Computed values

GeSi5 (P3m1) by PET-OMAD-S (machine-learned potential) -> ΔHf 0.01 eV/atom